## barium calcium indium nitride (BaCaIn2N2) (space group Imma), using the BaSrIn2N2 cell parameters
LDA results
D(E) averaged from about 0.4 eV below to about 0.4 eV above E_F: 0.200 states/eV per atom